First-principles data

| Compound | Method | Electron barrier from the first layer into the second [eV] | Computed first layer's gap [eV] | Computed second layer's gap [eV] |
|---|---|---|---|---|
| Ga$_{0.875}$In$_{0.125}$N/GaN heterojunction, coherently strained to (0001)-oriented GaN | HSE06 with spin–orbit coupling | 0.340 | 2.75 | 3.22 |